1. ordered FeGe1.5Si0.5 in Fmm2: GGA-PBE net magnetization 0.00 μB per atom
2. Ni4TiSiO8 in F-43m: MACE-MPA-0 (machine-learned potential) aggregate compressional wave velocity VP 7.304 km s⁻¹, aggregate shear-wave velocity VS 3.827 km s⁻¹, Debye temperature from elastic constants 589.1 K
3. ZrTiSi2 in Cmmm: WC (remark: doubtful) density of states within about 0.2 eV of the Fermi energy 0.518 states/eV per atom
4. Cu2FeSn in Amm2: SevenNet-0 (machine-learned potential) isotropic shear modulus μ (Hill approximation) 34.05 GPa, VRH Young's modulus 93.34 GPa